Within r²SCAN, Pb₆HgS₆Se [R3m] is found to have a mh* (harmonic average over directions) of 0.689 m_0.
Within TPSS, In₃Ga₂AsSb₄ [R3m] is found to have a theoretical band gap of 0.00 eV.